{"compound": "Zr₅Sb₃As", "space_group": "P6₃/mcm, no. 193", "system": "r2SCAN-relaxed structure", "method": "HSE06 + Boltzmann transport with a constant relaxation time", "remark": "the same calculation in r2SCAN missed its lab check on Hall coefficients for a constant mean free path; a component's sign depends on the scattering that is assumed", "low-field Hall coefficient R_0 for H ∥ a at T = 295 K [×10⁻¹⁰ m³/C]": -6.06, "ordinary Hall coefficient R_0 in the low-field limit (T = 295 K, H ∥ c, negative for electrons) [×10⁻¹⁰ m³/C]": 0.405, "direction-averaged ordinary low-field Hall coefficient R_H at 295 K (negative for electrons) [×10⁻¹⁰ m³/C]": -3.91}
{"compound": "CaPtCd", "space_group": "Pnma, no. 62", "system": "r²SCAN geometry, b < a < c setting", "method": "PBEsol + Boltzmann transport with a constant mean free path", "remark": "the same calculation in r2SCAN missed its lab check", "low-field Hall coefficient R_0 for H ∥ a at T = 295 K [×10⁻¹⁰ m³/C]": 0.380, "ordinary Hall effect (OHE) coefficient in a weak b-axis magnetic field at 295 K (negative for electrons) [×10⁻¹⁰ m³/C]": -3.23, "ordinary Hall coefficient R_0 in the low-field limit (T = 295 K, H ∥ c, negative for electrons) [×10⁻¹⁰ m³/C]": -1.56, "direction-averaged ordinary low-field Hall coefficient R_H at 295 K (negative for electrons) [×10⁻¹⁰ m³/C]": -1.47}
{"compound": "AuSb₂", "space_group": "Pa3̄, no. 205", "system": "r2SCAN-relaxed structure", "method": "r2SCAN with spin–orbit coupling + Boltzmann transport with a constant mean free path", "remark": "the same calculation in r2SCAN missed its lab check", "ordinary Hall coefficient for ω_cτ ≪ 1 at 295 K (R_H < 0 for electrons) [×10⁻¹⁰ m³/C]": -1.43}
{"compound": "SrIn₄", "space_group": "C2/m, no. 12", "system": "r2SCAN-optimized geometry with lattice parameters b < c < a", "method": "LAK + Boltzmann transport with a constant relaxation time", "remark": "the same calculation in r2SCAN missed its lab check on Hall coefficients for a constant mean free path; the mean Hall coefficient's sign depends on the scattering that is assumed; so anisotropic that a polycrystal's value can lie far from the mean", "direction-averaged ordinary low-field Hall coefficient R_H at 295 K (negative for electrons) [×10⁻¹⁰ m³/C]": 3.94}
{"compound": "B2 YMg", "system": "r2SCAN-relaxed structure", "method": "HSE06 + Boltzmann transport with a constant relaxation time", "remark": "the same calculation in r2SCAN missed its lab check on Hall coefficients for a constant mean free path; the mean Hall coefficient's sign depends on the scattering that is assumed", "ordinary Hall coefficient for ω_cτ ≪ 1 at 295 K (R_H < 0 for electrons) [×10⁻¹⁰ m³/C]": 0.659}
{"compound": "lacunar spinel GaNb₄S₈", "system": "r2SCAN-relaxed structure", "method": "r2SCAN with spin–orbit coupling + Boltzmann transport with a constant relaxation time", "remark": "the same calculation in r2SCAN missed its lab check on Hall coefficients for a constant mean free path", "ordinary Hall coefficient for ω_cτ ≪ 1 at 295 K (R_H < 0 for electrons) [×10⁻¹⁰ m³/C]": -16.5}
{"compound": "HfMo₂", "space_group": "P6₃/mmc, no. 194", "system": "r2SCAN-relaxed structure", "method": "LAK + Boltzmann transport with a constant relaxation time", "remark": "the same calculation in r2SCAN missed its lab check on Hall coefficients for a constant mean free path", "low-field Hall coefficient R_0 for H ∥ a at T = 295 K [×10⁻¹⁰ m³/C]": -0.902, "ordinary Hall coefficient R_0 in the low-field limit (T = 295 K, H ∥ c, negative for electrons) [×10⁻¹⁰ m³/C]": 5.27, "direction-averaged ordinary low-field Hall coefficient R_H at 295 K (negative for electrons) [×10⁻¹⁰ m³/C]": 1.16}
{"compound": "HfTe₃", "space_group": "P2₁/m, no. 11", "system": "r²SCAN geometry, b < a < c setting", "method": "r2SCAN with spin–orbit coupling + Boltzmann transport with a constant mean free path", "remark": "the same calculation in r2SCAN missed its lab check; without dispersion, so weakly bound layers or chains may lie too far apart; so anisotropic that a polycrystal's value can lie far from the mean; numerically unsure, as it hardly conducts in one direction", "direction-averaged ordinary low-field Hall coefficient R_H at 295 K (negative for electrons) [×10⁻¹⁰ m³/C]": -2.35}